| Formula | Symmetry | Theory | Electron effective mass m* [m_0] |
|---|---|---|---|
| MgBi2F12 | P-1 | LDA | 0.98 |
| AgCl5K4 | #79 | GGA-PBEsol | 0.47 |